First-principles data

[r2SCAN meta-GGA] CLa₃S₂ (#15): perceptual lightness L* = 56, CIELAB a* = -2, colour coordinate b* = 4, chroma C* = 5
[r2SCAN meta-GGA] Ca₃O₇Sn₂ (#36): average Bader volume per Ca atom = 12.0 Å³, average Bader volume per Sn atom = 9.8 Å³, average Bader volume per O atom = 14.4 Å³
[r2SCAN meta-GGA] Sc8Te4Se3S (R-3m): orbital-resolved DOS at EF for Sc 3d (eV⁻¹ per Sc atom) = 0.77, orbital-resolved DOS at EF for Te 5s (eV⁻¹ per Te atom) = 0.003, orbital-resolved DOS at EF for Te 5p (eV⁻¹ per Te atom) = 0.047, orbital-resolved DOS at EF for Se 4p (eV⁻¹ per Se atom) = 0.024, orbital-resolved DOS at EF for S 3p (eV⁻¹ per S atom) = 0.010
[r2SCAN meta-GGA] Ag₁₃Al₂ (#2): ħω_p = 6.86 eV, rms band velocity at the Fermi level = 10.8 ×10⁵ m/s, ρ0 × λ = 11.8 ×10⁻¹⁶ Ω m², lowest plasma frequency ωp = 6.61 eV, max. plasma freq. = 7.23 eV, best-axis ρλ = 10.6 ×10⁻¹⁶ Ω m²
[r2SCAN meta-GGA] MgNa₃Pu₂S₆ (#12): magnetic moment per atom = 0.8 Bohr magnetons per atom
[r2SCAN+rVV10] RbTlGe2Br6 (C2/c): enthalpy of formation = -0.9 eV per atom
[HSE06 hybrid DFT] AuCl₆Cs₂H (#139): calculated band gap Eg = 2.8 eV
[r2SCAN+U] BaFe₂Nb₄O₁₄ (#2): bulk elastic modulus = 44 GPa
[r2SCAN meta-GGA] Ca6Ag2Au (Immm): average Bader volume per Ca atom = 20.9 Å³, average Bader volume per Ag atom = 45.0 Å³, average Bader volume per Au atom = 57.0 Å³
[r2SCAN meta-GGA] Cu₃Ga₈Ni₂ (#65): Fermi-level density of states = 0.28 per eV per atom
[r2SCAN meta-GGA] Fe₆Ge₆Zn (#191): real part of the dielectric function at 633 nm = 0.33, imaginary part of the dielectric function at 633 nm = 25
[r2SCAN meta-GGA] B₂Mg₃O₈Ti (#26): conduction-band density-of-states effective mass = 7.3 m₀, effective DOS Nc (T = 300 K) = 5e+20 cm^-3, spacing of the two lowest CBs = 0.00 eV, hole mass = 11 m₀, hole DOS effective mass = 12 m₀, effective valence band density of states (300 K) = 1e+21 cm^-3